compound, space group, system, functional, volume [Å³ per atom]
Fe2ThSi2, I4/mmm, under uniaxial strain of -1.2% in the [100] direction, PET-OMat-S (machine-learned potential), 16
Ti5N4, R-3m, -, PBEsol, 10